Calculated properties

intermetallic Mg2In9Bi (space group P4/mmm, #123), Cd incorporated on the Mg sublattice, 1 in 4 / PBEsol / ΔE_sub: 0.32 eV